First-principles data

Calculations on an orthorhombic HfNb11(010) slab (space group Cmmm) (7.0 Å thick film) with PBEsol yield an E_vac − EF of 4.72 eV.